| Formula | Space group | System | Method | Remark | Result |
|---|---|---|---|---|---|
| Bi4GeSe7 | P-3m1 | Se vacancy, site 2d at 1/3 2/3 0.65, in the growth that favours it most | r2SCAN+rVV10 with HSE06 band edges | By its imaginary polar vibration the perfect crystal would distort at 0 K, and these numbers are for the undistorted form | formation energy at the VBM for charge state +2 0.54 eV; formation energy at the VBM for charge state 0 1.36 eV |
| AgTaO3 | R-3c | substitutional Ti impurity at the Ta site, in equilibrium with the competing phases the host would decompose into | r2SCAN with HSE06 band edges | further charges may be stable | formation energy at the VBM for charge state -1 1.79 eV; formation energy at the VBM for charge state -2 5.07 eV |
| Ba2Al2O5 | Imma | Cr on Al's site, site 4e at 0 0.25 0.07, in the growth that favours it most | r2SCAN with HSE06 band edges | The perfect crystal gains by a distortion that a defect or a carrier set off in another calculation, so it is probably unstable at 0 K, and these numbers are for the undistorted form | formation energy at the VBM for charge state -3 11.56 eV |
| Rb2BaCr2O8 | R-3m | O vacancy, 6c site (0, 0, 0.33), most favorable growth conditions for this defect | r2SCAN with HSE06 band edges | further charges may be stable | formation energy at the VBM for charge state +2 -4.63 eV; formation energy at the VBM for charge state +1 -1.84 eV; formation energy at the VBM for charge state 0 1.74 eV |